DFT results

formula	space group	system	method	remark	surface formation energy [J/m²]
MgPb3S2Se2	R-3m	(10-10) surface plane, film thickness 5.9 Å	GGA-PBEsol	-	0.50
NbNiGe	I4/mmm	(001) surface plane, film thickness 12.9 Å	HSEsol	doubtful: it includes the strain energy of another functional's geometry	2.25
Cs2CuAuI6	I4/mmm	(100) surface plane, film thickness 8.1 Å	r²SCAN	-	0.09
GaAl3BAs5	R3m	(11-20) surface plane, film thickness 3.9 Å	PET-OMAD-S+D3(BJ) (machine-learned potential)	-	0.80
NbPdSi	Pnma	(010) surface, 3.7 Å film	GGA-PBEsol	-	2.35
PtO2	Pa-3	(110) surface, 10.4 Å film	GGA-PBEsol	-	1.84
YCuS2	P3m1	(11-20) surface, 5.8 Å film	SevenNet-l3i5+D3(BJ) (machine-learned potential)	-	1.02
HfTiN2	I41/amd	(001) surface, 8.7 Å film	PET-OMat-S (machine-learned potential)	-	1.12
HfAs	Cmcm	(001) surface plane, film thickness 17.5 Å	r²SCAN+SOC	-	1.83
ZrTaC2	P4/nmm	(100) surface, 9.6 Å film	r²SCAN	-	3.33
Ag2AlTe3	Cc	(010) surface plane, film thickness 19.9 Å	PET-OMat-S (machine-learned potential)	-	0.29
Sc2HfGa	P4/mmm	(110) surface, 4.5 Å film	HSE	doubtful: it includes the strain energy of another functional's geometry	1.29